formula	system	method	remark	isotropic hyperfine parameter for ⁶⁹Ga [MHz]	principal value of A(⁶⁹Ga) with the smallest magnitude [MHz]	intermediate-magnitude principal value of the ⁶⁹Ga hyperfine tensor [MHz]	⁶⁹Ga hyperfine tensor eigenvalue of greatest magnitude [MHz]
amorphous InGaZnO4 of low density (5.24 g/cm³)	Ga atom (neighbours O at 1.84, 1.86 and 1.96 Å; nearest metal Zn at 2.74 Å; 1.85 Å from the defect) with the most spin in its sphere at an O vacancy holding one H (charge 0; as H on metal; the missing O was bonded to 2 Ga and 1 Zn; nearest metals Zn at 1.6 Å, Ga at 1.9 Å, Ga at 2.7 Å, Zn at 2.8 Å and Zn at 3.6 Å)	DFT-r2SCAN	not checked against measurements; a learned potential made the glass; this method's Ga and In couplings were 30 to 70% too small in two measured radicals; the isotropic part lacks core polarization; this form is never the stable one in HSE06	2602	2522	2523	2762